Formula & Symmetry & Method & Reflectivity for light of wavelength 450 nm [%] & Reflectivity for light of wavelength 550 nm [%] & Reflectivity for light of wavelength 633 nm [%] & Reflectivity for light of wavelength 650 nm [%] \\
\hline
rhombohedral Zn$_3$RuLa$_2$ & No. 166 & DFT-r2SCAN & 61 & 61 & 59 & 60 \\
monoclinic Ba$_6$SeS$_3$Br$_2$ & No. 12 & r2SCAN+rVV10 & 8 & 4 & 1 & 1 \\
orthorhombic PtZr$_4$C$_2$ & No. 63 & DFT-r2SCAN & 36 & 45 & 49 & 50 \\
rhombohedral Ni$_2$Co$_3$ & No. 166 & DFT-r2SCAN & 63 & 65 & 66 & 67 \\
trigonal Zn$_6$RhLa$_2$ & No. 164 & DFT-r2SCAN & 55 & 59 & 61 & 62 \\
rhombohedral ordered Zr$_{0.75}$Ti$_{0.25}$N & No. 166 & DFT-r2SCAN & 65 & 86 & 92 & 92 \\
tetragonal TmPt2Si2 & I4/mmm, No. 139 & DFT-r2SCAN & 44 & 50 & 53 & 56 \\
LaMg2Rh2 & P4/mbm & DFT-r2SCAN & 56 & 53 & 50 & 49 \\
orthorhombic SrC$_8$ & No. 70 & DFT-r2SCAN & 54 & 60 & 62 & 63 \\
cubic Pd$_6$YO$_8$ & No. 225 & DFT-r2SCAN & 30 & 31 & 31 & 31 \\
orthorhombic AuRh$_3$La$_4$ & No. 25 & DFT-r2SCAN & 52 & 55 & 55 & 55 \\
tetragonal Zn$_4$NbHf$_5$ & No. 123 & DFT-r2SCAN & 53 & 54 & 55 & 54 \\
monoclinic Sn$_3$P$_4$ & No. 12 & DFT-r2SCAN & 51 & 52 & 50 & 49 \\
Ba2AgSb & Amm2 & r2SCAN+rVV10 & 37 & 33 & 31 & 32 \\
cubic Sn$_{12}$Pt$_4$Ba & No. 204 & DFT-r2SCAN & 57 & 56 & 50 & 50 \\
rhombohedral Ga$_4$Pd$_2$RhLa & No. 166 & DFT-r2SCAN & 45 & 50 & 51 & 52 \\
tetragonal CuPtRhNb & No. 119 & DFT-r2SCAN & 55 & 55 & 55 & 55 \\
orthorhombic Al$_2$InMgBa & No. 44 & DFT-r2SCAN & 60 & 55 & 57 & 57 \\
tetragonal Ni$_2$LaSb$_2$ & No. 129 & DFT-r2SCAN & 41 & 48 & 50 & 50 \\
monoclinic GaInAu$_3$Sb & No. 11 & DFT-r2SCAN & 74 & 77 & 78 & 78 \\
tetragonal WTi$_2$Zr & No. 123 & DFT-r2SCAN & 50 & 56 & 57 & 58 \\
orthorhombic Ga$_4$RhMg & No. 51 & DFT-r2SCAN & 63 & 63 & 61 & 61 \\
La12Ni6Ge & Im-3 & DFT-r2SCAN & 52 & 55 & 57 & 58 \\
tetragonal Cr$_3$GeN & No. 113 & DFT-r2SCAN & 44 & 47 & 49 & 49 \\